Calculated properties

Within DFT (r2SCAN), NaLi2In3Rh4F24 (space group R-3) is found to have a Wulff area fraction of the main facet family of 47 %, a flatness of the equilibrium crystal shape of 2.13, a degree of elongation of the equilibrium particle shape of 1, a Wulff shape sphericity Ψ of 0.82 and an E_form (5 nm NP) of -2.297 eV/atom.
CsNi₃In₄ (space group R3̄m, no. 166) was studied in r2SCAN+rVV10, where its Wulff area fraction of the main facet family equals 81 % and its degree of elongation of the equilibrium particle shape equals 1.
RbSc₂Hf₄B₁₀O₂ (space group P6̄m2, no. 187) was studied in DFT (r2SCAN), where its Wulff area fraction of the main facet family equals 89 % and its degree of elongation of the equilibrium particle shape equals 1.
CaNi₂O₅ (space group P1̄, no. 2) (face: (0 0 1)) was studied in r2SCAN+U+rVV10, where its Wulff area fraction of the main facet family equals 23 %, its flatness of the equilibrium crystal shape equals 1.43, its degree of elongation of the equilibrium particle shape equals 1.12, its Wulff shape sphericity Ψ equals 0.89 and its {001} Wulff area fraction equals 23 %.
CsSc17Hf5Se24S12 (space group P1) was studied in r2SCAN+rVV10, where its Wulff area fraction of the main facet family equals 25 %.
Within DFT (r2SCAN), LiPt₃ (space group Cmmm, no. 65) (remark: 62% if the elements aren't told apart) is found to have a Wulff area fraction of the main facet family of 32 %.
CaHo2MgSe4 (space group I4/mmm) (face: (0 0 1)) was studied in DFT (r2SCAN) (remark: 90% if the elements aren't told apart), where its Wulff area fraction of the main facet family equals 59 %.
RbTaW₂Se₆ (space group P6̄2m, no. 189) was studied in r2SCAN+rVV10, where its Wulff area fraction of the main facet family equals 45 % and its degree of elongation of the equilibrium particle shape equals 1.
KSc₄Zr₄Nb₂C₉F₂ (space group R3̄m, no. 166) was studied in DFT (r2SCAN), where its Wulff area fraction of the main facet family equals 82 %, its degree of elongation of the equilibrium particle shape equals 1 and its Wulff shape sphericity Ψ equals 0.42.
NaSc₇Ta₄WC₉F₆ (space group Cm, no. 8) was studied in DFT (r2SCAN), where its Wulff area fraction of the main facet family equals 70 %.
Sc8InSe6S6 (space group P-3m1) was studied in DFT (r2SCAN), where its Wulff area fraction of the main facet family equals 80 %, its flatness of the equilibrium crystal shape equals 8.62 and its degree of elongation of the equilibrium particle shape equals 1.
Within DFT (r2SCAN), KSc₂₉Zr₆As₂₈Te₁₄ (space group P3̄, no. 147) is found to have a Wulff area fraction of the main facet family of 85 %, a flatness of the equilibrium crystal shape of 11.25 and a degree of elongation of the equilibrium particle shape of 1.